compound  space group  system  method  remark  result
Zr6S3Se8Cl  -  sheet, middle pair  GGA-PBEsol  doubtful  net spin moment of the cell 0.001 μB; interaction energy of the pair (negative for attraction) 0.212 eV
triclinic MoPt$_2$Se$_4$STe  No. 1  -  r2SCAN meta-GGA  doubtful: it includes the strain energy of another functional's geometry  energy of mixing from MoPt2Se5Te and MoPt2S5Te in the Cm structure -0.854 meV/atom
tetragonal Ca$_2$Ir$_2$GaSi  No. 99  substitutional magnesium on the calcium site (MgCa) (8-fold site), 1 of 8 replaced  SevenNet-l3i5 (machine-learned potential)  -  substitution energy 0.59 eV
Ge2ZrTiO6  R3m  Ga substituting for Ge (site 2 of 2), 1 in 6  OFR2  -  computed widest gap near the Fermi level 0.576 eV; computed gap between filled and empty levels 0.576 eV
rhombohedral Te$_2$As$_2$S  No. 166  ultrathin sheet, thickness of 3 layers  r2SCAN+D3(BJ)  -  ionization energy 4.90 eV
hexagonal Ti$_5$Co$_3$  No. 193  neutral native titanium interstitial (Ti$_{i}$), in the cobalt-rich limit, using a cell of 32 atoms  HSE06 hybrid DFT  doubtful: it includes the strain energy of another functional's geometry  defect formation energy 0.75 eV
Sr2SnRuO6  C2/m  -  DFT-LDA  doubtful: it includes the strain energy of another functional's geometry  energy of formation -2.36 eV/atom
MgZn2S2Te  Imm2  (100) surface, 6.0 Å film  DFT-LDA  doubtful: it includes the strain energy of another functional's geometry  surface energy 0.56 J/m2
Mn2Fe3Ga3  Pmmm  -  DFT-LDA  -  density of states within about 0.4 eV of the Fermi level 0.762 states/eV per atom; spin polarisation near the Fermi level -37.02 %; largest spin moment on one atom 2.575 μB
monoclinic PbGe$_5$SSe$_5$  No. 6  -  r2SCAN meta-GGA  -  volume 24.4 Å³/atom
Pd4NiCu3  P4/mmm  Li substituting for Cu (site 2 of 3), 1 in 12  PET-OMat-S (machine-learned potential)  -  substitution energy -0.79 eV
rhombohedral InAl$_4$N$_2$P$_3$  No. 160  (11$\bar{2}$0) face, thickness t = 5.5 Å  HSE06 hybrid DFT  -  mean distance to the nearest neighbour 2.053 Å; distance between the film's outermost nuclei 4.368 Å; shortest distance between two atoms 1.790 Å
rhombohedral YScSe$_2$  No. 160  (11$\bar{2}$0) face, thickness t = 9.6 Å  GGA-PBEsol  -  surface energy 1.08 J/m2
V2FePt6  P-62m  -  SevenNet-0 (machine-learned potential)  not the ground state  volume 14.6 Å³/atom
trigonal CdHgSSe  No. 156  (11$\bar{2}$0) face, thickness t = 4.2 Å  HSE06 hybrid DFT  -  ionization energy 6.35 eV
monoclinic La$_6$PtSe$_5$  No. 12  (010) face, thickness t = 6.4 Å  r2SCAN+SOC  -  electron affinity 2.57 eV
monoclinic BaCoSe$_2$O$_8$  No. 12  -  r2SCAN meta-GGA  -  largest spin moment on one atom 2.699 μB; median energy of the optical transitions 9.827 eV
Sc$_3$Ta$_2$NbC$_6$  -  film with its surfaces parallel to the (010) planes, film thickness ca. 14 Å, Miller–Bravais indices {11-20} in the hexagonal parent, Hf substitution at the outermost Sc positions  HISS  -  work function 3.99 eV
hexagonal HfMoAs  No. 189  (10$\bar{1}$0) face, thickness t = 12.2 Å  WC  -  work function 3.74 eV
ScHfRuCo  F-43m  Rh substituting for Co, 1 in 8  r2SCAN+rVV10  -  spin polarisation near the Fermi level 23.36 %; largest spin moment on one atom 1.087 μB
rhombohedral Bi$_3$S$_4$  No. 166  ultrathin sheet, thickness of 2 layers  HSEsol  -  computed band gap 0.00 eV
orthorhombic Ag$_2$ZnSiTe$_4$  No. 42  -  B3PW91  -  computed band gap 1.28 eV
monoclinic UAg$_2$Tl$_2$Se$_4$  No. 12  (010) face, thickness t = 4.2 Å  r2SCAN meta-GGA  doubtful: it includes the strain energy of another functional's geometry  surface energy 0.42 J/m2
tetragonal CrFePd$_6$  No. 123  -  MACE-MPA-0 (machine-learned potential)  -  volume 15.0 Å³/atom
cubic Ti$_3$AuC  No. 221  substitutional hafnium on the titanium site (HfTi), 1 of 21 replaced  r2SCAN meta-GGA  -  density of states within about 0.4 eV of the Fermi level 0.575 states/eV per atom
monoclinic CdGePAs  No. 5  substitutional antimony on the germanium site (SbGe), 1 of 10 replaced  MS-B86bl  -  computed widest gap near the Fermi level 0.362 eV; computed gap between filled and empty levels 0.000 eV
Sr3Rh7Cu2  C2/m  neutral Cu vacancy, 36-atom cell, from the pure elements  PET-MAD-S 1.6 (machine-learned potential)  -  defect formation energy 1.33 eV
monoclinic KFeAgF$_6$  No. 5  -  HSE12  -  computed band gap 3.68 eV
tetragonal Hf$_3$Mn$_2$Ir  No. 123  -  GGA-PBEsol  -  energy of formation -0.45 eV/atom
orthorhombic Ga$_3$NPSb  No. 44  (100) face, thickness t = 5.5 Å  r2SCAN+D3(BJ)-ATM  -  surface energy 0.77 J/m2
trigonal SrCuO$_6$I  No. 149  -  SevenNet-l3i5 (machine-learned potential)  -  energy of formation -1.06 eV/atom
tetragonal YNb$_2$Ru$_3$  No. 123  (110) face, thickness t = 4.4 Å  GGA-PBEsol  -  computed band gap 0.00 eV